Calculated properties

Within DFT-LDA, a (100) slab of WGeSi (space group I4mm) (9.9 Å thick film) is found to have a density of states within about 0.2 eV of the Fermi level of 0.558 states/eV per atom.